* YPd4Si2 in Pnma, (210) surface: r²SCAN WF 3.62 eV
* Ba2BiF2 in I4/mmm, (103) surface: r²SCAN WF 3.06 eV
* La3IrPt in C2/m, (101) surface: r²SCAN WF 2.51 eV
* Zr$_{2}$Se$_{3}$ in C2/m, (0 0 1) facet: r²SCAN WF 3.35 eV
* NdVGe$_{3}$ in P6$_{3}$/mmc, (11$\bar{2}$0) facet: r²SCAN WF 4.44 eV
* LaNi$_{2}$Rh$_{3}$ in P6/mmm, (20$\bar{2}$1) facet, nonmagnetic calculation: r²SCAN WF 3.92 eV
* pentavanadium trisilicide in I4/mcm, (2 1 0) facet: PBEsol WF 4.37 eV
* ScRuB2 in Pnma, (201) surface: r²SCAN WF 3.92 eV
* YCu$_{2}$Te$_{3}$ in C2/m, (4 0 $\bar{1}$) facet: r²SCAN+rVV10 WF 5.16 eV
* Sc$_{6}$Mg$_{2}$N in Fm$\bar{3}$m, (1 1 1) facet: r²SCAN WF 4.02 eV
* ScTi$_{2}$Co$_{3}$ in P4/mmm, (1 1 0) facet: r²SCAN WF 4.10 eV
* HoPd5Si in P4/mmm, (112) surface: r²SCAN WF 4.44 eV
* RhSn in P2$_{1}$3, (2 1 0) facet: r²SCAN WF 4.56 eV
* ZrZnAl$_{2}$ in P4/mmm, (1 1 1) facet: r²SCAN+rVV10 WF 4.50 eV
* ThBi in Pm-3m, (110) surface: r²SCAN+rVV10 WF 3.66 eV
* Pd$_{2}$SnBi in Pmmn, (0 0 1) facet: r²SCAN+rVV10 WF 4.39 eV
* Nb$_{2}$ReMn$_{3}$ in P6$_{3}$/mmc, (21$\bar{3}$0) facet: r²SCAN WF 3.92 eV
* ThCo$_{2}$Ni$_{3}$ in Cmmm, (0 4 1) facet: r²SCAN WF 3.95 eV
* Zr$_{2}$BeAs in P2$_{1}$/m, (1 0 $\bar{1}$) facet: r²SCAN WF 2.90 eV
* Ti2MoB2 in P4/mbm, (301) surface: r²SCAN WF 3.95 eV
* Th$_{5}$AsS$_{4}$ in Immm, (1 0 5) facet: r²SCAN WF 2.34 eV
* LaNiSi$_{2}$ in Cmcm, (1 1 1) facet, nonmagnetic calculation: r²SCAN WF 3.75 eV
* Sc$_{6}$Mg$_{2}$C in Fm$\bar{3}$m, (1 1 1) facet: PBEsol WF 4.01 eV
* IrAl$_{3}$ in P6$_{3}$/mmc, (20$\bar{2}$1) facet: r²SCAN WF 4.04 eV